DFT results

With ωB97X-D3(BJ), we obtain for the TS for the homogeneous vapor-phase exchange of ligands that converts NbI5 and BCl3 into NbClI4 and BCl2I (S = 0 pathway, step 2 of 2) a magnitude of the imaginary frequency of 185 cm-1 and a total Hirshfeld charge on the first reactant's atoms of 0.16 e.
With ωB97X-V, we obtain for the TS for the homogeneous vapor-phase exchange of ligands that converts WBr5 and Al(CH3)3 into W(CH3)Br4 and Al(CH3)2Br (on the doublet potential energy surface) a magnitude of the imaginary frequency of 56 cm-1, a total Hirshfeld charge on the first reactant's atoms of 0.25 e and a net spin population on the first reactant's atoms of 0.99.